Calculations on the (010) face of delta-cesium lead iodide (4.8 Å thick layer) with GGA-PBEsol yield a mean distance to the nearest neighbour of 3.133 Å, a distance between the film's outermost nuclei of 5.340 Å and a shortest distance between two atoms of 2.940 Å. With SevenNet-l3i5 (machine-learned potential), we obtain for the (11-20) surface of wurtzite CuCl (P63mc) (7.4 Å film) a surface energy of 0.00 J/m2. With GGA-PBE, we obtain for InGa4As5 (Cm) a lattice constant a of 7.149 Å, a lattice constant b of 4.131 Å and a lattice constant c of 17.08 Å. With GGA-PBE, we obtain for Cs2CdF4 (I4/mmm) a density of 4.825 g/cm³, a mean distance to the nearest neighbour of 2.479 Å, a lattice constant a of 4.583 Å, a lattice constant c of 14.88 Å and a mean distance from F to its nearest neighbour of 2.269 Å. Calculations on the neutral S vacancy in a sheet of WSSe (supercell of 36 atoms) with GGA-PBE (remark: doubtful) yield an ionization energy of 5.01 eV. With GGA-PBEsol, we obtain for SiSn (P3m1) a volume of 26.9 Å³/atom. Calculations on the (110) face of YPtCd (I4mm) (12.9 Å thick layer) with DFT-LDA yield a work function of 4.10 eV. Calculations on TiPtSi2 (Pmn2_1) with MACE-MPA-0 (machine-learned potential) yield a lowest optical phonon at the zone centre (negative if imaginary) of 64.63 cm⁻¹. Calculations on MoW3Se12 (P4) with HSEsol (remark: doubtful: it includes the strain energy of another functional's geometry) yield an energy of mixing from WSe3 and MoSe3 in the P4/ncc structure of -0.549 meV/atom. With HSE, we obtain for a freestanding sheet of CdHfCl6 (R3) (3 layers thick) a theoretical smallest direct gap of 5.094 eV. With MACE-MPA-0 (machine-learned potential), we obtain for Ga3AlIn2N6 (P31m) a volume of 12.8 Å³/atom. Calculations on neutral In on the Al site (site 2 of 2) in InGa2Al2N5 (Cm) (30-atom cell, μ_i = μ_i(pure element)) with PET-OMat-S (machine-learned potential) yield a formation energy of 2.96 eV.